Compound  System  Functional  Remark  Result
polar o-phase (Pca21) HfO2 (001) film with 6 layers of metal ions and vacuum on both sides  polar axis c, 1×2 cell, with 1 × (F⁻ added on the positive face and O replaced by F on the negative face) per 52 Å² cell  one-shot HSE06 on r2SCAN+rVV10 orbitals and geometries  not checked against measurements; the k-mesh can miss a band edge  bulk-referenced electron affinity (negative polarization face) 2.45 eV
polar o-phase (Pca21) Hf0.5Zr0.5O2 (010) film with 6 layers of metal ions and vacuum on both sides  polar axis c, Hf and Zr in alternate planes, with 3 H2O taken up on each face per 27 Å² cell  r2SCAN+rVV10  not checked against measurements; some molecules are loosely bound and turn easily; sensitive to the arrangement of H; the k-mesh can miss a band edge  depth of the bulk conduction band minimum below the higher of the two surface vacuum levels 1.83 eV; E_vac − E_CBM(bulk) at the face with the lower vacuum level 1.77 eV
polar o-phase (Pca21) ZrO2 (111) film with 3 layers of metal ions and vacuum on both sides  polar axis c, with 4 H2O taken up on each face and 1 × (H⁺ taken off on the positive face and H⁺ added on the negative face) per 46 Å² cell  one-shot HSE06 on r2SCAN+rVV10 orbitals and geometries  not checked against measurements; some molecules are loosely bound and turn easily; sensitive to the arrangement of H; the k-mesh can miss a band edge  P+ surface electron affinity 1.32 eV; electron affinity of the negative polar surface 0.60 eV